DFT results

formula  system  method  remark  result
α-Al2O3  Ir_i center, charge +3, atom: Al with 6 O at 1.85 to 1.94 Å, 1 Ir at 2.26 Å and 1 Al at 2.29 Å, part of the defect  r2SCAN ΔSCF  such values missed their lab check, which had only other elements; metastable, as the same atoms form a lower defect  Al 2p core-level shift relative to the perfect crystal 1.55 eV; initial-state Al 2p binding-energy shift with respect to the pristine crystal 1.88 eV; core-hole screening component of the aluminum 2p XPS chemical shift vs. the defect-free crystal -0.33 eV
wurtzite AlN  (Ca_Al–V_N) defect complex, charge 0, atom: Al with 3 N at 1.85 to 1.90 Å, 1.9 Å from the defect  HSE06 ΔSCF on r2SCAN geometries  such values missed their lab check, which had only other elements  Al 2p core-level shift relative to the perfect crystal 0.17 eV